{"formula": "VSb(PO4)2", "sg": "P21/m", "xc": "r2SCAN+U shifted to the HSE06 gap", "refractive index at long wavelengths": 1.80, "electronic permittivity": 3.25, "refractive index at 589 nm": 1.83, "birefringence at long wavelengths": 0.107, "birefringence at 589 nm": 0.120, "Abbe number": 35}
{"formula": "K3CaMg2H9", "sg": "P-3m1", "xc": "r2SCAN", "energy above hull [meV/atom]": 25, "cohesive energy [eV/atom]": 2.33, "density [g/cm³]": 1.68}
{"formula": "Sr2CeCrO6", "sg": "P21/c", "xc": "r2SCAN+U", "hole mass (along b) [m_e]": 1.9, "hole mass (along a) [m_e]": 2.2}
{"formula": "Ca2PdPt4Ge3", "sg": "P-4m2", "xc": "r2SCAN", "electrons per atom (filled shells, Pd 4d)": 9.4, "band centre from the Fermi level (filled shells, Pd 4d) [eV]": -2.87, "electrons per atom (filled shells, Pt 5d)": 9.1, "band centre from the Fermi level (filled shells, Pt 5d) [eV]": -3.88, "electrons per atom (filled shells, Ge 4s)": 1.6, "band centre from the Fermi level (filled shells, Ge 4s) [eV]": -9.30}